Calculated properties

Calculations on trigonal ZnCuPtY₃Mg₃ (P3, no. 143) with M11-L yield a N(E) within ~0.4 eV of E_F of 0.752 states/eV per atom.
With DFT (r2SCAN), we obtain for Pb replacing Al (Pb(Al)) (8-fold site) in rhombohedral Al₄NiCo₂Rh (R-3m, no. 166) (6.25% Pb-doped) a N(E) within ~0.4 eV of E_F of 0.256 states/eV per atom, a degree of spin polarisation around E_F of 23.61 %, a net spin magnetisation per cell of 7.972 μB and a maximum atom-resolved spin moment of 1.056 μB.
Calculations on triclinic Fe₅Pt (P-1, no. 2) with DFT (r2SCAN) yield a N(E) within ~0.4 eV of E_F of 0.495 states/eV per atom, a degree of spin polarisation around E_F of -50.08 % and a maximum atom-resolved spin moment of 2.903 μB.
Calculations on Cr replacing Ni (Cr(Ni)) (6-fold site) in tetragonal Ni₅MnSe₈ (I-4m2, no. 119) (1-in-10 replacement) with DFT (r2SCAN) (remark: doubtful) yield a N(E) within ~0.4 eV of E_F of 0.470 states/eV per atom, a degree of spin polarisation around E_F of -41.46 %, a net spin magnetisation per cell of 8.007 μB and a maximum atom-resolved spin moment of 3.944 μB.
With v2-sregTM, we obtain for S replacing N (S(N)) in hexagonal MoTiCN (P6₃mc, no. 186) (1-in-8 replacement) a N(E) within ~0.4 eV of E_F of 0.551 states/eV per atom, a degree of spin polarisation around E_F of 1.62 %, a net spin magnetisation per cell of 6.213 μB and a maximum atom-resolved spin moment of 0.498 μB.
With optB88-vdW, we obtain for Nb replacing Hf (Nb(Hf)) in tetragonal TiHfGe (P4/nmm, no. 129) (1-in-8 replacement) a N(E) within ~0.4 eV of E_F of 0.768 states/eV per atom.
Calculations on Pb substituting for Pt (next to 6 Bi) in Pt2Bi3Te (P-3) (1 in 12) with DFT (PBEsol) yield a N(E) within ~0.4 eV of E_F of 0.458 states/eV per atom.
Calculations on B replacing N (B(N)) (next to 6 Mo) in trigonal CrMo₂NbN₄ (P3m1, no. 156) (1-in-16 replacement) with HSE12 (remark: doubtful: the cells may differ in a second way, such as a distortion that only some of them made, so their differences needn't come from the stated change) yield a N(E) within ~0.4 eV of E_F of 0.317 states/eV per atom.
Calculations on a neutral Al interstitial in AgAl7 (R-3m) (32-atom cell) with hybrid DFT (HSE06) yield a N(E) within ~0.4 eV of E_F of 0.290 states/eV per atom.
With SG4, we obtain for trigonal tantalum disilicide (P3₂12, no. 153) a N(E) within ~0.4 eV of E_F of 0.307 states/eV per atom.
With HISS, we obtain for TaZn2Ga4 (I4/mmm) a N(E) within ~0.4 eV of E_F of 0.291 states/eV per atom.
With DFT (r2SCAN), we obtain for a neutral Ca interstitial in CaMg8Al4 (C2/m) (26-atom cell) a N(E) within ~0.4 eV of E_F of 0.408 states/eV per atom.
Calculations on Ge replacing Ga (Ge(Ga)) (12-fold site) in rhombohedral Ga₃Y (R-3m, no. 166) (1-in-36 replacement) with DFT (PBEsol) yield a N(E) within ~0.4 eV of E_F of 0.319 states/eV per atom.
With MS-PBEl, we obtain for orthorhombic SnAg₂CaGe (Cmcm, no. 63) a N(E) within ~0.4 eV of E_F of 0.343 states/eV per atom.
With DFT (PBEsol), we obtain for a neutral Si-site vacancy (V(Si)) (next to 2 Mo, 5 Si and 3 W) in monoclinic ordered W₀.₅Mo₀.₅Ge₀.₂₅Si₁.₇₅ (Cm, no. 8) (calculated in a cell of 36 atoms) a N(E) within ~0.4 eV of E_F of 0.320 states/eV per atom.
With DFT (r2SCAN), we obtain for a neutral Si-on-Mo antisite defect (Si(Mo)) in tetragonal MoW₂VSi₈ (P4/mmm, no. 123) (calculated in a cell of 48 atoms) a N(E) within ~0.4 eV of E_F of 0.244 states/eV per atom.
Calculations on a neutral P-site vacancy (V(P)) (next to 1 Pd and 3 Si) in orthorhombic PdSi₂P₃ (Imm2, no. 44) (calculated in a cell of 30 atoms) with DFT (PBEsol) (remark: doubtful: the average over energy may be far from the value at the Fermi level itself, and can even change the other way) yield a N(E) within ~0.4 eV of E_F of 0.236 states/eV per atom.
With rVV10, we obtain for Sb replacing Se (Sb(Se)) (site 4 of 5) in trigonal VMo₃S₃Se₅ (P3m1, no. 156) (1-in-15 replacement) a N(E) within ~0.4 eV of E_F of 0.347 states/eV per atom, a degree of spin polarisation around E_F of -15.99 %, a net spin magnetisation per cell of 2.301 μB and a maximum atom-resolved spin moment of 0.739 μB.
With optPBE-vdW, we obtain for Mg2AuZn3 (R-3m) a N(E) within ~0.4 eV of E_F of 0.247 states/eV per atom.
Calculations on tetragonal RuY₂LaCa (P4/mmm, no. 123) with BEEF-vdW yield a N(E) within ~0.4 eV of E_F of 1.086 states/eV per atom.
With DFT (PBEsol), we obtain for a neutral Ni-on-Mg antisite in Mg2Ni3In3 (P63/mcm) (32-atom cell) a N(E) within ~0.4 eV of E_F of 0.515 states/eV per atom.
Calculations on Hg substituting for Al (13-fold site) in MnNi2Al3 (P4/mmm) (1 in 12) with hybrid DFT (HSE06) (remark: doubtful: the cells may be in different spin or electronic states, so their differences needn't come from the stated change) yield a N(E) within ~0.4 eV of E_F of 0.290 states/eV per atom, a degree of spin polarisation around E_F of -4.58 %, a net spin magnetisation per cell of 15.37 μB and a maximum atom-resolved spin moment of 4.195 μB.
Calculations on a neutral Ta-site vacancy (V(Ta)) (site 1 of 3) in trigonal MoTa₃Si₂C₆ (P3m1, no. 156) (calculated in a cell of 48 atoms) with vdW-DF-cx yield a N(E) within ~0.4 eV of E_F of 0.403 states/eV per atom.
Calculations on tetragonal FeTa₄P (P4/mcc, no. 124) with DFT (r2SCAN) yield a N(E) within ~0.4 eV of E_F of 0.746 states/eV per atom.